{"formula": "CeMo2O8 (cerium(IV) molybdate)", "sg": "P-3m1, No. 164", "xc": "r²SCAN+rVV10", "out-of-plane distance between a layer's outermost nuclei [Å]": 7.01, "lattice strain on going from bulk to free-standing monolayer [%]": -1.8, "interlayer spacing in the crystal [Å]": 4.84, "shortest interlayer contact [Å]": 3.14}
{"formula": "In2Nb3Se4S2", "sg": "P-6m2, No. 187", "xc": "r²SCAN+rVV10", "out-of-plane distance between a layer's outermost nuclei [Å]": 19.73, "lattice strain on going from bulk to free-standing monolayer [%]": 0.0, "interlayer spacing in the crystal [Å]": 23.38, "shortest interlayer contact [Å]": 3.64}
{"formula": "MoO3 (molybdenum(VI) oxide)", "sg": "Pnma, No. 62", "xc": "r²SCAN+rVV10", "out-of-plane distance between a layer's outermost nuclei [Å]": 6.26, "interlayer spacing in the crystal [Å]": 6.88, "shortest interlayer contact [Å]": 2.77}
{"formula": "Ge2P2S6", "sg": "Pc", "xc": "r²SCAN+rVV10", "out-of-plane distance between a layer's outermost nuclei [Å]": 7.40, "interlayer spacing in the crystal [Å]": 7.44, "shortest interlayer contact [Å]": 3.25}
{"formula": "Hf(SeO4)2", "sg": "P-3m1, No. 164", "xc": "r²SCAN+rVV10", "out-of-plane distance between a layer's outermost nuclei [Å]": 6.87, "lattice strain on going from bulk to free-standing monolayer [%]": 0.0, "interlayer spacing in the crystal [Å]": 6.04, "shortest interlayer contact [Å]": 3.11}
{"formula": "Fe(OH)Cl", "sg": "P2_1/c, No. 14", "xc": "r²SCAN+U+rVV10", "out-of-plane distance between a layer's outermost nuclei [Å]": 3.63, "interlayer spacing in the crystal [Å]": 5.62, "shortest interlayer contact [Å]": 2.22}
{"formula": "MgCd2Br6", "sg": "C2/m, No. 12", "xc": "r²SCAN+rVV10", "out-of-plane distance between a layer's outermost nuclei [Å]": 3.17, "lattice strain on going from bulk to free-standing monolayer [%]": 0.0, "interlayer spacing in the crystal [Å]": 6.30, "shortest interlayer contact [Å]": 3.87}
{"formula": "Al(HPO4)(H2PO4)·H2O", "sg": "P2_1/c, No. 14", "xc": "r²SCAN+rVV10", "out-of-plane distance between a layer's outermost nuclei [Å]": 9.42, "interlayer spacing in the crystal [Å]": 7.24, "shortest interlayer contact [Å]": 1.60}
{"formula": "Ba2SrPt", "sg": "Cmmm, No. 65", "xc": "r²SCAN+rVV10", "out-of-plane distance between a layer's outermost nuclei [Å]": 4.17, "interlayer spacing in the crystal [Å]": 7.06, "shortest interlayer contact [Å]": 4.22}
{"formula": "FeNb2Se6", "sg": "C2/m, No. 12", "xc": "r²SCAN+rVV10", "out-of-plane distance between a layer's outermost nuclei [Å]": 3.87, "interlayer spacing in the crystal [Å]": 6.31, "shortest interlayer contact [Å]": 3.53}
{"formula": "Sr2IrSi", "sg": "R3m, No. 160", "xc": "r²SCAN+rVV10", "out-of-plane distance between a layer's outermost nuclei [Å]": 4.07, "lattice strain on going from bulk to free-standing monolayer [%]": 1.7, "interlayer spacing in the crystal [Å]": 8.35, "shortest interlayer contact [Å]": 4.69}
{"formula": "BaGe2Br6", "sg": "C2/m, No. 12", "xc": "r²SCAN+rVV10", "out-of-plane distance between a layer's outermost nuclei [Å]": 5.59, "interlayer spacing in the crystal [Å]": 8.57, "shortest interlayer contact [Å]": 3.17}
{"formula": "Al2Se2S", "sg": "C2/m, No. 12", "xc": "r²SCAN+rVV10", "out-of-plane distance between a layer's outermost nuclei [Å]": 7.24, "lattice strain on going from bulk to free-standing monolayer [%]": 0.0, "interlayer spacing in the crystal [Å]": 9.84, "shortest interlayer contact [Å]": 3.98}
{"formula": "C7H6NNaO3S2", "sg": "P2_12_12_1, No. 19", "xc": "r²SCAN+rVV10", "out-of-plane distance between a layer's outermost nuclei [Å]": 13.70, "interlayer spacing in the crystal [Å]": 13.06, "shortest interlayer contact [Å]": 2.30}
{"formula": "Co2MnTe3", "sg": "P2_1/m, No. 11", "xc": "r²SCAN+rVV10", "out-of-plane distance between a layer's outermost nuclei [Å]": 3.75, "interlayer spacing in the crystal [Å]": 6.66, "shortest interlayer contact [Å]": 3.78}
{"formula": "SrAl2Br8", "sg": "P2/c, No. 13", "xc": "r²SCAN+rVV10", "out-of-plane distance between a layer's outermost nuclei [Å]": 5.30, "interlayer spacing in the crystal [Å]": 7.16, "shortest interlayer contact [Å]": 3.88}
{"formula": "GaSnBiTe", "sg": "R3m, No. 160", "xc": "r²SCAN+rVV10", "out-of-plane distance between a layer's outermost nuclei [Å]": 5.22, "lattice strain on going from bulk to free-standing monolayer [%]": -0.5, "interlayer spacing in the crystal [Å]": 8.51, "shortest interlayer contact [Å]": 4.12}
{"formula": "MoCl3 (molybdenum trichloride)", "sg": "P-31c, No. 163", "xc": "r²SCAN+U+rVV10", "out-of-plane distance between a layer's outermost nuclei [Å]": 2.83, "lattice strain on going from bulk to free-standing monolayer [%]": 0.2, "interlayer spacing in the crystal [Å]": 5.84, "shortest interlayer contact [Å]": 3.64}
{"formula": "Co(PF6)2", "sg": "P-1, No. 2", "xc": "r²SCAN+U+rVV10", "out-of-plane distance between a layer's outermost nuclei [Å]": 6.56, "interlayer spacing in the crystal [Å]": 7.77, "shortest interlayer contact [Å]": 2.81}
{"formula": "Ge3S2Cl2", "sg": "C2/m, No. 12", "xc": "r²SCAN+rVV10", "out-of-plane distance between a layer's outermost nuclei [Å]": 3.39, "interlayer spacing in the crystal [Å]": 5.67, "shortest interlayer contact [Å]": 3.17}
{"formula": "NbVS4", "sg": "Pm, No. 6", "xc": "r²SCAN+rVV10", "out-of-plane distance between a layer's outermost nuclei [Å]": 3.08, "lattice strain on going from bulk to free-standing monolayer [%]": 0.0, "interlayer spacing in the crystal [Å]": 6.08, "shortest interlayer contact [Å]": 3.55}
{"formula": "MgAl2S4 (magnesium thioaluminate)", "sg": "R-3m, No. 166", "xc": "r²SCAN+rVV10", "out-of-plane distance between a layer's outermost nuclei [Å]": 8.98, "lattice strain on going from bulk to free-standing monolayer [%]": 0.0, "interlayer spacing in the crystal [Å]": 12.21, "shortest interlayer contact [Å]": 3.88}
{"formula": "MnGeO2", "sg": "P21", "xc": "r²SCAN+U+rVV10", "out-of-plane distance between a layer's outermost nuclei [Å]": 5.61, "interlayer spacing in the crystal [Å]": 7.42, "shortest interlayer contact [Å]": 2.75}
{"formula": "CdC4N2H4Cl2", "sg": "C2/m, No. 12", "xc": "r²SCAN+rVV10", "out-of-plane distance between a layer's outermost nuclei [Å]": 4.01, "interlayer spacing in the crystal [Å]": 5.84, "shortest interlayer contact [Å]": 2.59}